Calculations on ZrS$_{2}$Br$_{2}$ (C2/m, #12) ((001) biaxial strain, ε = -1%) with HSE06+D3 (remark: without LO-TO splitting) yield a highest-frequency Γ mode without LO–TO splitting of 577 1/cm. Calculations on magnesium sulfide (MgS) (P4$_{2}$/mnm, #136) with PBEsol+D3 yield a calculated bandgap energy of 3.2 eV. With AM05, we obtain for In2Ga4PAs5 (Pmm2) (remark: doubtful: the gap is so narrow that the bands may be inverted) a hole effective mass (harmonic mean over directions) of 0.052 m_0. With DFT-PBEsol, we obtain for RbLiSnCl6 (P312) (at 4 GPa) a mean high-frequency relative permittivity of 3.146, an isotropically averaged refractive index n(λ → ∞) of 1.774 and a birefringence (n$_{e}$ − n$_{o}$) of -0.061.